Simulation summary

Crystal  Symmetry  Method  ε′(633 nm)  Optical dielectric constant (imaginary part, 633 nm)
Cu3AsSe4  P-43m, cubic  r²SCAN  5.0  7.6
Sc2Bi  P4/nmm, tetragonal  r²SCAN  3.2  11
Zr2Ni9Zn  P4/mmm, tetragonal  r²SCAN  -5.9  36
Zr3NiGe3  C2/m, monoclinic  r²SCAN  4.4  19